Simulation summary

| formula | method | remark | lg(k_rev/s⁻¹) at 300 °C, site-normalised, unit coverages |
|---|---|---|---|
| surface reaction between Al(CH3)3F* and MoF5* giving Al(CH3)2F* and Mo(CH3)F5* on molybdenum (321) | harmonic transition-state theory on optB88-vdW//rev-vdW-DF2 | the same calculation in rev-vdW-DF2 missed its lab check on barriers; the barrier may be far too high, as the path may not begin at the reactant's lowest pose; only an estimate, as no saddle converged | 6.7 |